Computed values

CsH2F [Pmmn] | r2SCAN+rVV10 shifted to the HSE06 gap | refractive index in the long-wavelength limit: 1.47 | high-frequency dielectric constant: 2.16 | real refractive index (589 nm): 1.48 | zero-frequency electronic birefringence Δn(0): 0.029 | birefringence value (Δn) at λ = 589 nm: 0.030 | V-number: 72
C12H15Cl3 [#2] | r2SCAN+rVV10 shifted to the HSE06 gap | refractive index in the long-wavelength limit: 1.78 | high-frequency dielectric constant: 3.15 | real refractive index (589 nm): 1.82 | zero-frequency electronic birefringence Δn(0): 0.168 | birefringence value (Δn) at λ = 589 nm: 0.201 | V-number: 24
Br6PbRbTl [#149] | r2SCAN+rVV10 shifted to the HSE06 gap | refractive index in the long-wavelength limit: 1.96 | high-frequency dielectric constant: 3.84 | real refractive index (589 nm): 2.07 | zero-frequency electronic birefringence Δn(0): 0.031 | birefringence value (Δn) at λ = 589 nm: 0.043 | direct-transition absorption onset at α = 1 × 10⁴ cm⁻¹: 2.48 eV
Br6Sr2Zn [#14] | r2SCAN+rVV10 shifted to the HSE06 gap | refractive index in the long-wavelength limit: 1.91 | high-frequency dielectric constant: 3.64 | real refractive index (589 nm): 1.95 | zero-frequency electronic birefringence Δn(0): 0.015 | birefringence value (Δn) at λ = 589 nm: 0.016 | V-number: 32
Ba5N6Ti2 [#2] | r2SCAN shifted to the HSE06 gap | refractive index in the long-wavelength limit: 2.50 | high-frequency dielectric constant: 6.26 | real refractive index (589 nm): 2.71 | zero-frequency electronic birefringence Δn(0): 0.075 | birefringence value (Δn) at λ = 589 nm: 0.091 | direct-transition absorption onset at α = 1 × 10⁴ cm⁻¹: 2.61 eV
Na2S6Sn2U [#12] | r2SCAN+rVV10 shifted to the HSE06 gap | refractive index in the long-wavelength limit: 2.87 | high-frequency dielectric constant: 8.22 | real refractive index (589 nm): 3.54 | zero-frequency electronic birefringence Δn(0): 0.711 | birefringence value (Δn) at λ = 589 nm: 1.467 | direct-transition absorption onset at α = 1 × 10⁴ cm⁻¹: 1.77 eV
AsBa2N2 [#12] | r2SCAN+rVV10 shifted to the HSE06 gap | refractive index in the long-wavelength limit: 3.02 | high-frequency dielectric constant: 9.13 | real refractive index (589 nm): 3.03 | zero-frequency electronic birefringence Δn(0): 0.499 | birefringence value (Δn) at λ = 589 nm: 1.454 | direct-transition absorption onset at α = 1 × 10⁴ cm⁻¹: 1.28 eV
C14H10O2N4 [#2] | r2SCAN+rVV10 shifted to the HSE06 gap | refractive index in the long-wavelength limit: 1.81 | high-frequency dielectric constant: 3.29 | real refractive index (589 nm): 1.87 | zero-frequency electronic birefringence Δn(0): 0.316 | birefringence value (Δn) at λ = 589 nm: 0.347 | V-number: 22
Tl3La2HoS6 [C2/m] | r2SCAN+rVV10 shifted to the HSE06 gap | refractive index in the long-wavelength limit: 2.55 | high-frequency dielectric constant: 6.48 | real refractive index (589 nm): 2.72 | zero-frequency electronic birefringence Δn(0): 0.030 | birefringence value (Δn) at λ = 589 nm: 0.039 | direct-transition absorption onset at α = 1 × 10⁴ cm⁻¹: 3.24 eV
AtBiRaSr [#160] | r2SCAN+rVV10 shifted to the HSE06 gap | refractive index in the long-wavelength limit: 2.67 | high-frequency dielectric constant: 7.12 | real refractive index (589 nm): 3.09 | zero-frequency electronic birefringence Δn(0): 0.040 | birefringence value (Δn) at λ = 589 nm: 0.094 | direct-transition absorption onset at α = 1 × 10⁴ cm⁻¹: 1.27 eV
CeO12Tl2U3 [#166] | r2SCAN shifted to the HSE06 gap + SOC | refractive index in the long-wavelength limit: 2.05 | high-frequency dielectric constant: 4.18 | real refractive index (589 nm): 2.13 | zero-frequency electronic birefringence Δn(0): 0.044 | birefringence value (Δn) at λ = 589 nm: 0.042 | V-number: 16
Ba4As2IBr [P2/m] | r2SCAN+rVV10 shifted to the HSE06 gap | refractive index in the long-wavelength limit: 2.38 | high-frequency dielectric constant: 5.66 | real refractive index (589 nm): 2.74 | zero-frequency electronic birefringence Δn(0): 0.019 | birefringence value (Δn) at λ = 589 nm: 0.026 | direct-transition absorption onset at α = 1 × 10⁴ cm⁻¹: 1.79 eV